DFT results

We ran a collision-limit estimate on ωB97M(2)//PBE0-D3(BJ) on the gas-phase reaction WF5(NiPr2) → WF5 + NiPr2 (remark: not checked against measurements) and found that its log₁₀ of the upper-bound high-pressure-limit rate coefficient in s⁻¹ at 200 °C is -12.8, its log₁₀ of the upper-bound high-pressure-limit rate coefficient in s⁻¹ at 300 °C is -7.0 and its log₁₀ of the upper-bound high-pressure-limit rate coefficient in s⁻¹ at 400 °C is -2.8.